Simulation summary

[HSE06] ScCuOS in R-3m: lattice constant a = 3.637 Å, c-axis lattice parameter = 28.67 Å, ρ_calc = 4.748 g cm⁻³, ⟨d_NN⟩ = 2.199 Å, minimum nearest-neighbour distance = 2.077 Å
[r²SCAN] monoclinic TiGeSi2O8 in Pm: lattice constant a = 4.337 Å, lattice parameter b = 2.787 Å, c-axis lattice parameter = 8.768 Å
[HSE06] Ba3InSe4Br in Fmmm, Cl substituting for Se, 1 in 16: lattice constant a = 12.45 Å, lattice parameter b = 12.38 Å, c-axis lattice parameter = 15.16 Å, mean nearest-neighbor distance d_NN of the dopant site = 2.926 Å, relative change in volume per atom = 1.606 %
[GGA-PBEsol] orthorhombic CrCo2 in Cmcm: lattice constant a = 2.453 Å, lattice parameter b = 12.76 Å, c-axis lattice parameter = 3.917 Å, ρ_calc = 9.202 g cm⁻³, ⟨d_NN⟩ = 2.415 Å, minimum nearest-neighbour distance = 2.412 Å
[GGA-PBEsol] tetragonal Rh4CoAl5 in P4/mmm, Au_Co defect, 1 in every 4 substituted: lattice constant a = 2.972 Å, c-axis lattice parameter = 14.72 Å, mean dopant–neighbour distance over the 8 closest atoms = 2.602 Å, relative change in volume per atom = 1.749 %
[r²SCAN] rhombohedral Ga5Al2As6Sb in R3m, Mg_Al defect (next to 4 As), 1 in every 6 substituted: lattice constant a = 4.064 Å, c-axis lattice parameter = 69.99 Å, mean dopant–neighbour distance over the 4 closest atoms = 2.566 Å, relative change in volume per atom = 0.648 %
[rVV10] orthorhombic Nb2MoVS8 in Pmm2, As_S defect (next to 1 Mo and 2 Nb), x_As = 6.25%: lattice constant a = 3.305 Å, lattice parameter b = 12.25 Å, c-axis lattice parameter = 5.718 Å, mean dopant–neighbour distance over the 3 closest atoms = 2.645 Å, relative change in volume per atom = 0.203 %
[rev-vdW-DF2] monoclinic NbWTe4 in Cm: lattice constant a = 13.86 Å, lattice parameter b = 3.621 Å, c-axis lattice parameter = 6.251 Å, ρ_calc = 8.436 g cm⁻³, ⟨d_NN⟩ = 2.747 Å, conventional unit cell angle β = 98.81 °
[HSE06] Zn2SiO4-II, Pb_Zn defect, 1 in every 8 substituted: lattice constant a = 7.188 Å, c-axis lattice parameter = 6.562 Å, mean dopant–neighbour distance over the 4 closest atoms = 2.350 Å, relative change in volume per atom = 5.282 %
[r²SCAN+D3(BJ)] 1T-SnSe2 in P-3m1, Sc substituting for Sn, 1 in 9: lattice constant a = 3.846 Å, c-axis lattice parameter = 6.022 Å, mean dopant–neighbour distance over the 6 closest atoms = 2.715 Å, relative change in volume per atom = -2.231 %
[r²SCAN] cubic Y2O3, Na_Y defect (site 1 of 2), 1 in every 16 substituted: lattice constant a = 10.64 Å, mean dopant–neighbour distance over the 6 closest atoms = 2.458 Å, relative change in volume per atom = 0.717 %
[HSE06] Pb3O4 in Pbam, Ru substituting for Pb (site 2 of 2), 1 in 12: lattice constant a = 7.127 Å, lattice parameter b = 9.986 Å, c-axis lattice parameter = 3.460 Å, relative change in volume per atom = 0.680 %
[HSE06] monoclinic CsNaHgTe2 in C2/m, S_Te defect, 1 in every 12 substituted: lattice constant a = 7.182 Å, lattice parameter b = 16.21 Å, c-axis lattice parameter = 6.987 Å, mean nearest-neighbor distance d_NN of the dopant site = 2.337 Å, relative change in volume per atom = -1.557 %
[r²SCAN] YZr2N3 in I4/mmm, P substituting for N (next to 1 Y and 5 Zr), 1 in 15: lattice constant a = 3.347 Å, c-axis lattice parameter = 14.20 Å, mean dopant–neighbour distance over the 6 closest atoms = 2.509 Å, relative change in volume per atom = 3.530 %
[r²SCAN] tetragonal AgCd2InSe4 in I-42m: lattice constant a = 6.151 Å, c-axis lattice parameter = 12.04 Å
[r²SCAN] monoclinic Pt2Te3 in C2/m, Zn_Pt defect (next to 6 Te), 1 in every 12 substituted: lattice constant a = 6.969 Å, lattice parameter b = 4.023 Å, c-axis lattice parameter = 17.97 Å, mean dopant–neighbour distance over the 6 closest atoms = 2.792 Å, relative change in volume per atom = 0.483 %